First-principles data

PBEsol ΔSCF on r2SCAN+rVV10 geometries gives a surface Ru atom (bonded to H and 9 Ru, and to C of the adsorbate; level with the adsorbate-free surface's top heavy atom) beside intact adsorbed CH2 on uncovered (0001) face of ruthenium (coverage 0.99 × 10¹⁴ cm⁻²) a core-level Ru 3d5/2 binding energy (from the Fermi level, calibrated to one measured line) of 279.82 eV and a core-level Ru 3d5/2 binding-energy shift (relative to the substrate's own line) of -0.17 eV.